pristine W(110), (cyclopentadienyl)tris(dimethylamido)hafnium adsorbed on a full inhibitor layer of iodoethane (bound by EtI → C2H4* + I* + ½ H2; 2.7 per nm²), slab cell with a surface area of 1.48 nm² by r²SCAN+rVV10 => shortest distance from the molecule's H to an inhibitor's I 3.03 Å, height of the precursor's Hf above the undisturbed layer's top heavy atom 4.0 Å, net Bader charge of the adsorbed molecule -0.02 e